We ran DFT (r2SCAN) on Hg₇Se₂Te₅ (Cm, no. 8) and found that its density is 7.723 g/cm³, its mean distance to the nearest neighbour is 2.763 Å, its lattice constant a is 19.85 Å, its lattice constant b is 4.583 Å, its lattice constant c is 11.20 Å and its β of the conventional cell is 111.8 °.

When Co₂Ga₃Hf₃Zn (P6̄, no. 174) is calculated with DFT-PBEsol, the density is 11.24 g/cm³, the mean distance to the nearest neighbour is 2.527 Å, the lattice constant a is 6.857 Å, the lattice constant c is 3.367 Å, the mean distance from Co to its 9 nearest neighbours is 2.567 Å and the mean distance from Zn to its 9 nearest neighbours is 2.719 Å.

When Li₅Na (P3̄m1, no. 164) is calculated with DFT-PBEsol, the density is 0.702 g/cm³, the mean distance to the nearest neighbour is 2.994 Å, the lattice constant a is 5.033 Å, the lattice constant c is 6.225 Å, the mean distance from Li to its 8 nearest neighbours is 3.087 Å and the mean distance from Na to its 8 nearest neighbours is 3.124 Å.

We ran DFT-PBE on Al₂O₆ScY (R32, no. 155) and found that its density is 4.692 g/cm³, its mean distance to the nearest neighbour is 1.949 Å, its lattice constant a is 5.235 Å, its lattice constant c is 12.70 Å, its mean distance from Y to its 3 nearest neighbours is 2.196 Å and its mean distance from Sc to its 3 nearest neighbours is 2.078 Å.

We ran DFT-PBE on Cd₃Li (Pm3̄m, no. 221) and found that its density is 6.878 g/cm³, its lattice constant a is 4.364 Å and its mean distance from Cd to its 12 nearest neighbours is 3.086 Å.

When In2GaAl3P6 (Cm) is calculated with DFT-PBE, the density is 3.469 g/cm³, the mean distance to the nearest neighbour is 2.408 Å, the lattice constant a is 6.924 Å, the lattice constant b is 12.00 Å, the lattice constant c is 6.919 Å and the β of the conventional cell is 109.5 °.

When BiCl₈Sb (Immm, no. 71) is calculated with PBE+D3(BJ) (remark: doubtful: the cells may differ in a second way, such as a distortion that only some of them made, so their differences needn't come from the stated change), the density is 3.570 g/cm³, the mean distance to the nearest neighbour is 2.485 Å, the lattice constant a is 7.920 Å, the lattice constant b is 8.114 Å, the lattice constant c is 8.893 Å and the mean distance from Sb to its 6 nearest neighbours is 2.461 Å.

When C₅Ta₃W₃ (Cm, no. 8) is calculated with DFT (r2SCAN), the density is 15.29 g/cm³, the mean distance to the nearest neighbour is 2.163 Å, the lattice constant a is 5.354 Å, the lattice constant b is 9.249 Å, the lattice constant c is 5.378 Å and the β of the conventional cell is 109.7 °.

When GeNiPd₃Pt₂Si₂ (Pm, no. 6) is calculated with DFT (r2SCAN), the density is 11.76 g/cm³, the mean distance to the nearest neighbour is 2.411 Å, the lattice constant a is 6.398 Å, the lattice constant b is 3.563 Å, the lattice constant c is 6.410 Å and the β of the conventional cell is 119.9 °.

When CdHgTe₂ (P4̄m2, no. 115) is calculated with DFT-PBE, the density is 6.447 g/cm³, the mean distance to the nearest neighbour is 2.872 Å, the mean distance from Cd to its 4 nearest neighbours is 2.869 Å and the mean distance from Hg to its 4 nearest neighbours is 2.881 Å.

When Pd₃PtRu₂Si₃ (Amm2, no. 38) is calculated with DFT-PBEsol, the density is 10.57 g/cm³, the mean distance to the nearest neighbour is 2.411 Å, the lattice constant a is 3.686 Å, the lattice constant b is 10.74 Å, the lattice constant c is 6.352 Å and the mean distance from Ru to its 4 nearest neighbours is 2.390 Å.

When AsB₄N₃ (P4̄3m, no. 215) is calculated with DFT-PBEsol, the density is 4.325 g/cm³, the mean distance to the nearest neighbour is 1.688 Å, the lattice constant a is 3.947 Å, the mean distance from As to its 4 nearest neighbours is 1.877 Å and the mean distance from N to its 4 nearest neighbours is 1.661 Å.